First-principles data

| compound | system | theory | remark | result |
|---|---|---|---|---|
| rearranged form of amorphous SiO2 with F | one impact of a neutral 15 eV Ar atom, incident along the normal, aimed at a point 0.1 Å from the middle of the widest gap between the top atoms, on a line that passes 1.84 Å from F 0.5 Å below the top and 1.56 Å from O 1.2 Å below the top, slab at 0 K, at the moment of the greatest force on the projectile | r²SCAN | not checked against measurements; one trajectory, not a mean; a learned potential made the glass | P.E. w.r.t. the resting slab and a non-interacting projectile 7.77 eV |
| amorphous In-Ga-Zn-O (In:Ga:Zn = 1:1:4) | Zn atom (neighbours O at 1.97, 2.01, 2.03 and 2.12 Å; nearest metal Zn at 2.90 Å; 2.29 Å from the defect) at an O vacancy (charge +1; the missing O was bonded to 2 In and 2 Zn; nearest metals In at 1.7 Å, Zn at 2.0 Å, Zn at 2.3 Å, Ga at 3.0 Å and In at 3.1 Å) | HSE06 on r2SCAN geometries | not checked against measurements; a learned potential made the glass; the isotropic part lacks core polarization; this form is never the stable one in HSE06 | isotropic value of the ⁶⁷Zn hyperfine A tensor 42.0 MHz; smallest-magnitude ⁶⁷Zn A-tensor principal component 38.8 MHz; intermediate-magnitude principal component of the zinc-67 hyperfine interaction 40.7 MHz; principal ⁶⁷Zn HFCC (largest in magnitude) 46.6 MHz |